Sr4Pd6Cu2SnSb7 (Cm), dopant pair: middle
functional: DFT (PBEsol)
density of states within about 0.4 eV of the Fermi level: 0.408 states/eV per atom

ordered Si0.5Sn0.5 (Pmm2), Sn-site C (site 4 of 6), 4.17% C-doped
functional: DFT-LDA
computed gap between filled and empty levels: 0.000 eV

Ti5NbC3 (C2/m)
functional: r2SCAN meta-GGA
lattice constant a: 9.532 Å
lattice constant b: 7.103 Å
lattice constant c: 7.824 Å

Nb(111) surface (Fd-3m), 6.6 Å thin film
functional: HSE06 hybrid DFT
computed band gap: 0.00 eV
measured: bulk Nb (phase not stated): band gap = 0 eV (a metal, no gap)

Au3Ag6In2(100) surface (C2/m), 8.7 Å thin film
functional: PET-OMAD-S (machine-learned potential)
surface energy: 1.12 J/m2

Y3NiIn2Ga3(10-10) surface (P-62m), 12.3 Å thin film
functional: r2SCAN+rVV10
density of states within about 0.2 eV of the Fermi level: 0.517 states/eV per atom

PbZnSe2 (P63mc), freestanding sheet, 1 layer thick
functional: vdW-DF2
remark: doubtful
ionization energy: 3.21 eV

Hf3SnN2 (P63/mmc), neutral Hf-site vacancy (3-fold site), 36-atom supercell, elemental reference states
functional: r2SCAN meta-GGA
formation energy: 2.01 eV